{"formula": "IrLa5Sb2", "sg": "Pnma", "xc": "r²SCAN", "average energy of a set of vacancies [eV]": 0.98}
{"formula": "PdTiSi", "sg": "Pnma", "xc": "r²SCAN", "average energy of a set of vacancies [eV]": 2.22}